| Formula | Symmetry | Case | Method | Result |
|---|---|---|---|---|
| Pt3NiSi4 | P21/m | (010) surface, 8.8 Å film | DFT (r2SCAN) | mean distance to the nearest neighbour 2.328 Å; distance between the film's outermost nuclei 7.149 Å; shortest distance between two atoms 2.210 Å |
| In5AlP6 | P31m | - | DFT (PBE) | volume 25.4 Å³ per atom |
| Sb2Te3 | R-3m | 2D sheet, layer number N = 1 | PET-MAD-S 1.6+D3(BJ) (machine-learned potential) | cleavage energy 0.36 J/m² |
| Al3PN2(110) surface | Cmc21 | film thickness 15.1 Å | hybrid DFT (HSE06) | electron affinity 2.92 eV |